Calculated properties

At the r2SCAN level, Nb$_3$WB$_4$ (niobium tungsten boride) (space group No. 6) shows an unscreened Drude plasma frequency ħω_p of 5.23 eV, a minimum unscreened plasma energy over polarizations of 4.52 eV, a first (lowest) plasmon energy of 23.53 eV, a solar absorptivity of the opaque material of 42 %, a visible transmittance T$_{vis}$ at a film thickness of 10 nm of 23 % and a bandwidth of hyperbolic dispersion of 0.00 eV.